Computed values

We ran optB86b-vdW on the (001) tetragonal V3Cr2 surface (space group I4/mmm) (7.3 Å slab) and found that its work function is 4.15 eV.

We ran GAM on the (010) surface of RhCu5 (space group C2/m) (3.6 Å film) and found that its work function is 4.59 eV.

When the (001) monoclinic FeAs4 surface (space group C2/m) (13.9 Å slab) is calculated with optPBE-vdW, the work function is 4.97 eV.

When the (001) surface of Ti3Ta2C4 (space group C2/m) (19.6 Å film) is calculated with vdW-DF-C09, the work function is 3.39 eV.

We ran r2SCAN on the (11-20) hexagonal Hf2AsP surface (space group P63/mmc) (7.4 Å slab) and found that its work function is 4.03 eV.

We ran r2SCAN+SOC on the (010) surface of Ta5Rh (space group Cmmm) (13.6 Å film) and found that its work function is 4.78 eV.

When the (100) orthorhombic InAlAsSb surface (space group Pmmn) (22.5 Å slab) is calculated with GAM, the work function is 3.92 eV.

We ran optPBE-vdW on the (100) surface of Ca3Pd (space group Pnma) (7.7 Å film) and found that its work function is 2.79 eV.

We ran PBEsol on the (11-20) surface of Ta2CN (space group P-6m2) (4.5 Å film) and found that its work function is 4.21 eV.

When the (111) L12 Ni3Sn surface (6.4 Å slab) is calculated with r2SCAN, the work function is 4.71 eV.

When the (11-20) trigonal Fe2CoNi3 surface (space group P-3m1) (7.4 Å slab) is calculated with r2SCAN, the work function is 4.20 eV.

We ran PBEsol on the (110) tetragonal Rh5Pt surface (space group P4/mmm) (7.6 Å slab) and found that its work function is 5.33 eV.

When the (100) orthorhombic TiIn2 surface (space group Cmmm) (8.5 Å slab) is calculated with v2-sregTM, the work function is 4.32 eV.

We ran MS1 on the (110) cubic ZrCu2Zn surface (space group Fm-3m) (8.7 Å slab) and found that its work function is 3.83 eV.

We ran mBEEF on the (001) tetragonal Ba4InO surface (space group I41/a) (18.0 Å slab) and found that its work function is 2.11 eV.

We ran PBEsol on the (100) tetragonal MoFeRhNi surface (space group I-4m2) (5.5 Å slab) and found that its work function is 4.69 eV.